First-principles data

[LDA] B1 ZrC (001), t_film = 9.4 Å: workfunction = 4.27 eV; vs measured: ZrC (Fm-3m): work function = 3.8 eV
[LDA] NbS₂ (No. 194), 2D sheet, 5-layer slab: workfunction = 6.37 eV